First-principles data

MoOCl3* → MoCl3* + O* on Mo(110) already carrying 10.7 × 10¹⁴ NH/cm², surface cell area 1.12 nm²
functional: r2SCAN+rVV10//rev-vdW-DF2
remark: the same calculation in rev-vdW-DF2 missed its lab check on clean surfaces' barriers; the layer rearranges into a higher form than its reference, and a lower one may exist; further bonds break past the saddle
energy of the transition state relative to the gas-phase reactant: -2.05 eV
energy of the transition state less that on the clean surface, both relative to the gas: 3.15 eV